Calculated properties

Formula & Space group & Case & Theory & Remark & Result \\
\hline
In3P2As(11-20) slab & P3m1 & 8.5 Å slab & GGA-PBE & - & electron affinity χ 4.05 eV \\
NbVCN(11-20) slab & P3m1 & 5.8 Å slab & PET-OMat-S (machine-learned potential) & - & surface energy per unit area 2.52 J m-2 \\
L10 CuNi & - & - & LDA & - & length of lattice vector a 2.436 angstrom; c-axis length 3.504 angstrom; density 9.764 g cm⁻³; ⟨dNN⟩ 2.436 angstrom; shortest interatomic distance d_min 2.436 angstrom \\
cubic In2ZnS4 & Fd-3m & - & revPBE & - & reciprocal of the direction-averaged inverse hole effective mass 1.028 mₑ \\
Nb2TiCN2(10-10) slab & P-3m1 & 10.7 Å slab & LDA & - & DOS near EF (about ±0.2 eV) 0.424 states/eV per atom \\
IrLaSi3 & I4mm & neutral La self-interstitial, 25-atom cell, μi = μi(pure element) & GGA-PBEsol & - & E_form 5.98 eV \\
Zn3Mg3TeSe5 & P31m & - & PBE+D3(BJ) & - & calculated largest energy gap near the Fermi level 1.702 eV; calculated ε(lowest unoccupied) − ε(highest occupied) 1.702 eV \\
ZnSiN2(11-20) slab & P3m1 & 6.1 Å slab & HSE06@PBE & - & calculated min. direct gap 2.747 eV \\
In2AsBi & P4mm & isolated sheet, 1L & r²SCAN+D3(BJ) & - & DOS near EF (about ±0.2 eV) 0.236 states/eV per atom \\
InGe2BiSe5 & P3m1 & Sb substitutional on Ge (site 2 of 2), doped with 25% antimony & rev-vdW-DF2 & doubtful & c-axis length 16.48 angstrom \\
AuI & P4_2/ncm & isolated sheet, 1L & r²SCAN+rVV10 & - & IP 5.09 eV \\
NbKS2(11-20) slab & P6_3/mmc & 8.5 Å slab & GGA-PBE & - & IP 2.27 eV \\
Ca2SrF6 & I4/mmm & - & GGA-PBEsol & - & electron effective mass m* 0.56 mₑ \\
Na2Be2O3 & P21/c & (001) surface, 12.3 Å film & PBEsol+D3(BJ) & - & calculated min. direct gap 3.108 eV \\
bcc Fe & - & Mn at a substitutional site, doped with 3.12% manganese & GGA-PBE & - & DOS near EF (about ±0.4 eV) 0.940 states/eV per atom; spin polarization P close to the Fermi level 31.62 %; net spin magnetisation per cell 65.88 μB; maximum local spin moment 2.247 μB \\
vaesite (NiS2) & - & (001) surface, 8.3 Å slab & GGA-PBE & - & surface energy per unit area 0.24 J m-2 \\